Calculated properties

H2S adsorbate on non-crystalline SiO2 with an areal density of 4.1 OH groups per nm², coverage 0.69 × 10¹⁴ cm⁻², molecular state by r²SCAN+rVV10 (remark: one small patch, and a learned potential made the glass; the surface is metastable, as it has a lower form) → closest H···O hydrogen-bonding contact, adsorbate S-H as donor 2.14 angstrom, largest S-H bond length change upon adsorption 0.008 angstrom